r²SCAN+rVV10 gives an isolated slab with 6 metal-atom layers built from bulk P21/c HfO<sub>2</sub> in the (001) orientation (2×1 cell, bare, doped with 1 Al for Hf and 1 interstitial H per 53 Å² cell, dopants in the second cation layer) (remark: not checked against measurements) an average ECN of Al of 5.8, an average Al–ligand distance in the first coordination shell of 1.945 Å, an average net Bader charge per Al atom of 2.52 e, a shortest interatomic distance between Al and H of 2.42 Å and a mean change in the vectors of bonds distant from the dopant sites of 0.01 Å.